Simulation summary

Within DFT (r2SCAN), Sc3HfPd4 in R-3m is found to have an absorption of a small sphere in water (400 to 700 nm) of 30 μm²/μm³ and an absorption of a small sphere in water (700 to 1350 nm) of 6.6 μm²/μm³.